HfZrTi6Si8 [Cmmm] / PET-OMat-S (machine-learned potential) (remark: doubtful: the cell and its end members may not have kept one structure) / mixing enthalpy with respect to Pmmm HfTi3Si4 and Pmmm ZrTi3Si4: 0.275 meV per atom